First-principles data

amorphous As39Se42S19 / r²SCAN+rVV10 (remark: a learned potential made the glass) / harmonic heat capacity (100 K): 0.239 J/(g K) / harmonic heat capacity (150 K): 0.290 J/(g K) / harmonic heat capacity (200 K): 0.317 J/(g K) / harmonic heat capacity (250 K): 0.332 J/(g K) / harmonic heat capacity (300 K): 0.341 J/(g K) / harmonic heat capacity (400 K): 0.351 J/(g K)
a-Fe-B-Co (26 at.% B and 23 at.% Co, balance Fe) / DFT (r2SCAN) (remark: a learned potential made the glass) / harmonic heat capacity (500 K): 0.516 J/(g K) / harmonic heat capacity (600 K): 0.527 J/(g K)